Within ωB97M-V/SMD//B3LYP-D4, the aqueous cleavage of the In-O bond of In(OH)2(H2O)-OSi(OH)3 (a cluster model of a silicate of In) by F⁻ (3 further explicit waters, etchant at 1 mol/L, a path on which the metal first binds the new group) (remark: this method missed its lab check; the change with temperature is unreliable; the metal has fewer neighbors than in many solids, so may react far more easily than its film; the metal may hold too few waters; ωB97M-V's barriers on metals are below measured ones; forms with a further bridge, which can be much lower, were left out) is found to have an effective activation Gibbs energy at 80 °C (maximum rise above the lowest preceding minimum, reactants included) of 30.3 kJ/mol and a log₁₀(k_TST/s⁻¹) per bond (80 °C, [etchant] = 1 M) of 8.4.
the Ru/o-ZrO2/Ru stack in short circuit ((001)-oriented Pca2_1 film, (0001)-oriented metal) (8 cation planes thick, hcp Ru strained to fit the film, abrupt single-domain model, polarization counted from cubic fluorite, polarized from bottom to top, with one O moved from the film's outermost layer into the electrode at the top interface, one per 80 Å², neutral cell, planes counted from the interface that the polarization points away from) was studied in r²SCAN+rVV10 (remark: not checked against measurements; the electrode is strained by up to 5.5%), where its defect-induced band shift in cation layer 7 with respect to the Fermi level equals -0.31 eV and its defect-induced band shift in cation layer 8 with respect to the Fermi level equals -0.17 eV.
Within DD-r²SCAN, the point defect Ni_Zr in monoclinic ZrO2 in P21/c, No. 14 (total magnetization (μB): 2 for q = 0, 1 for q = -1) (remark: the same atoms are lower as another defect; from an extrapolated curve; such values missed their lab check) is found to have a reorganisation energy λ for q = 0, starting at the q = -1 equilibrium geometry of 1.37 eV and a mean number of phonons emitted (Huang–Rhys factor) on relaxing in charge state 0 from the charge -1 geometry of 35.
An O atom (bonded to 1 In and 3 Zn; 3.37 Å from the defect) at an O vacancy holding one H (charge -1; as H on metal; the missing O was bonded to 1 Ga and 3 Zn; nearest metals Ga at 1.8 Å, Zn at 2.0 Å, Zn at 2.0 Å, Zn at 2.6 Å and In at 3.3 Å) in amorphous In-Ga-Zn oxide (In:Ga:Zn = 1:3:6) was studied in LAK on r²SCAN geometries (remark: such values missed their lab check; a learned potential made the glass; it may ionize in a larger cell; metals trap two of the electrons, and in HSE06 such forms are almost never as stable as charge +1; the sign means little, as η is near 1), where its ¹⁷O quadrupole coupling constant (C_Q) equals 1.36 MHz.
Within ωB97M-V/SMD//B3LYP-D4, the transition state in the aqueous cleavage of the Si-Ge bond of SiH(GeH3)2-GeH3 (a cluster model of SiGe) by HF with H3O⁺ (3 further explicit waters, etchant at 1 mol/L, its parts already together, direct path with no adduct; at this point: Si-F forms, Si-Ge breaks and 3 H transfers) is found to have a Si(central)–Ge(leaving) Wiberg index of 0.16, a partial charge on the central Si from IAO population analysis of 0.71 e, a q_IAO(leaving Ge) of -0.27 e and a Wiberg index for the partially formed Si-F bond of 0.52.
a rhodium adatom on gold (100) was studied in r²SCAN+rVV10 (remark: this method missed its lab check on barriers; the adatom is metastable, as it's lower once it enters or rearranges the surface; functionals disagree on its spin), where its adatom migration barrier for hopping in the most favorable direction equals 1.109 eV and its surface exchange barrier equals 0.286 eV.
polar orthorhombic (Pca21) HfO2 with Al on 6.25% of the cation sites and Nb on 6.25% of the cation sites ((001) film at -2% biaxial strain, one quasi-random Hf28Al2Nb2O64 cell, uniform polarization reversal through the tetragonal structure) was studied in HSE06 on r²SCAN+rVV10 geometries (remark: the tetragonal structure is distorted), where its theoretical band gap Eg (at the transition state) equals 4.72 eV.
An In atom (bonded to 5 O at 2.06 to 2.27 Å) in amorphous In-Ga-Zn oxide (In:Ga:Zn = 1:1:4) (defect-free, quenched sample 6) was studied in LAK on r²SCAN geometries (remark: such values missed their lab check, which had only other elements; a learned potential made the glass), where its quadrupole coupling constant C_Q of ¹¹⁵In equals -305 MHz.
An O atom (in a molecule with no bond to the surface; bonded to H and S; donating an H bond to O) of intact adsorbed MeSO3H on α-cristobalite SiO2(101) with 2.4 OSiMe3 and 2.4 OH per nm² (coverage 0.61 per nm²) was studied in PBEsol ΔSCF on r²SCAN+rVV10 geometries (remark: its lab check passed, but had no case like this; one of several forms of this termination), where its EB(O 1s) (adsorbate-free surface E_vac = 0, calibrated to one experimental line) equals 538.41 eV and its O 1s BE shift from the substrate signal equals 1.18 eV.
the reaction Ti(CH3CH(CH3)O)4* + H* → Ti(CH3CH(CH3)O)3* + CH3CH(CH3)OH* on Si/Ti-terminated C54-TiSi2(131) (axes a < b < c) was studied in rev-vdW-DF2 (remark: this method missed its lab check; the saddle is only one stage's, and another may be higher; DFT didn't follow the whole path), where its transition-state energy relative to the separately adsorbed reactants equals 1.45 eV.
Within LC-ωPBE-D3(BJ)/SMD//B3LYP-D4 with no outer waters, [Ga(H2O)6]³⁺(aq) + C6H8N3O2⁻(aq) ⇌ [Ga(C6H8N3O2)(H2O)3]²⁺(aq) + 3 H2O (ligand, in any protonation state: L-histidinate) (remark: the same calculation in ωB97M-V/SMD missed its lab check; the method's mean absolute error on like measurements is 10.4 log units) is found to have a log10 of the association constant at 25 °C of 33.4.
Within r²SCAN on HSE06 geometries, the Al_C–B_C pair in diamond (C) (charge -1, spin 1/2, about C3v symmetry, nucleus: B with 3 C at 1.54 Å and 1 Al at 1.86 Å, part of the defect and with the most spin) is found to have an e²qQ/h for ¹¹B of 1.07 MHz and a spin density integrated over the atom's Voronoi cell of 0.465 electrons.